Within DFT-r2SCAN, a Te atom occupying a B lattice site (Te(B)) in trigonal VB2 (P-3m1, No. 164) (1 in every 36 substituted) is found to have a lattice constant a of 3.034 Å, a lattice constant c of 3.071 Å, a mean distance from the doped site to its 3 nearest neighbours of 2.084 Å and a change in volume per atom of 5.270 %.
Within DFT-r2SCAN, As substituting for Sb (site 4 of 6) in In2GaAl3Sb6 (Pm) (1 in 24) is found to have a lattice constant a of 7.681 Å, a lattice constant b of 4.431 Å, a lattice constant c of 10.87 Å, a mean distance from the doped site to its 4 nearest neighbours of 2.552 Å and a change in volume per atom of -0.990 %.
A Si atom occupying a C lattice site (Si(C)) in hexagonal ScYCS (P63mc, No. 186) (1 in every 8 substituted) was studied in DFT-r2SCAN, where its lattice constant a equals 3.628 Å, its lattice constant c equals 12.50 Å, its mean distance from the doped site to its 6 nearest neighbours equals 2.614 Å and its change in volume per atom equals 3.194 %.
Within DFT-r2SCAN, a Pb atom occupying an In lattice site (Pb(In)) (next to 2 Hg and 4 Te) in triclinic HgIn2Te2 (P-1, No. 2) (1 in every 12 substituted) is found to have a lattice constant a of 4.308 Å, a lattice constant b of 6.243 Å, a lattice constant c of 11.68 Å, a mean distance from the doped site to its 6 nearest neighbours of 3.163 Å and a change in volume per atom of 0.945 %.